Computed values

indium bismuth oxide InBiO2 (P6_3/mmc), (10-10) face, thickness t = 5.8 Å; DFT-HSE06; work function φ 3.76 eV
intermetallic LaNi2In (P6_3/mmc), (10-10) face, thickness t = 11.5 Å; DFT-r2SCAN; work function φ 3.29 eV
Te2Se (R3m), 2D sheet, 4-layer slab; r²SCAN+D3(BJ) (remark: doubtful); work function φ 5.83 eV
L21 ScPd2In, (110) face, thickness t = 4.6 Å; rVV10; work function φ 4.11 eV
potassium palladium sulfide K2PdS2, (100) slab, approximately 9 Å thick, with Rb on the outermost K sites; DFT-PBEsol; work function φ 2.54 eV
BaCaPt2Ga2 (P-3m1), (11-20) surface, 8.8 Å film; MS0; work function φ 3.00 eV
Zr4InGeN2 (P-6m2), (11-20) face, thickness t = 4.9 Å; DFT-r2SCAN; work function φ 3.29 eV
scandium cobalt nickel germanide ScCoNiGe2 (I-4m2), (100) face, thickness t = 7.6 Å; DFT-PBEsol; work function φ 4.16 eV